1. LiSiB in P6<sub>3</sub>mc: r2SCAN E<sub>form</sub> -0.11 eV per atom
2. Si3Te2O12 in R-3: HSE06 E<sub>form</sub> -1.89 eV per atom
3. KLaMgTeO<sub>6</sub> in Pc: r2SCAN E<sub>form</sub> -2.40 eV per atom
4. TiGa<sub>23</sub>Al<sub>8</sub>Sb<sub>32</sub> in Cmm2: r2SCAN+rVV10 E<sub>form</sub> -0.20 eV per atom
5. NaSr<sub>2</sub>YRu<sub>4</sub>Si<sub>4</sub> in P4/mmm: r2SCAN E<sub>form</sub> -0.73 eV per atom
6. Ca7La16BeSn8O48 in P1: HSE06 E<sub>form</sub> -2.88 eV per atom
7. Sc<sub>3</sub>TaN<sub>4</sub> in Cmmm: r2SCAN E<sub>form</sub> -2.00 eV per atom
8. CuZnAl<sub>2</sub>GeSi<sub>2</sub>BN<sub>8</sub> in Pc: HSE06 E<sub>form</sub> -0.86 eV per atom
9. Cu<sub>4</sub>Hf<sub>7</sub>S<sub>16</sub> in R-3m: r2SCAN+rVV10 E<sub>form</sub> -1.47 eV per atom
10. Mg<sub>5</sub>Zn<sub>21</sub>Ga<sub>2</sub>Se<sub>28</sub> in Cm: r2SCANh E<sub>form</sub> -0.95 eV per atom
11. K<sub>2</sub>NaInSb<sub>2</sub> in Ibam: r2SCAN+rVV10 E<sub>form</sub> -0.61 eV per atom
12. Sr<sub>3</sub>PbGa<sub>2</sub>Ta<sub>2</sub>O<sub>12</sub> in R-3: r2SCAN E<sub>form</sub> -2.82 eV per atom
13. C<sub>3</sub>S<sub>2</sub> in Cmce: r2SCAN+rVV10 E<sub>form</sub> 0.66 eV per atom
14. YWPd<sub>6</sub> in P4/mmm: r2SCAN E<sub>form</sub> -0.38 eV per atom
15. Mn<sub>3</sub>Os<sub>4</sub>Si in Im-3m: r2SCAN E<sub>form</sub> -0.21 eV per atom
16. Nb<sub>9</sub>Sn<sub>4</sub>C<sub>6</sub> in R-3m: PBEsol E<sub>form</sub> -0.51 eV per atom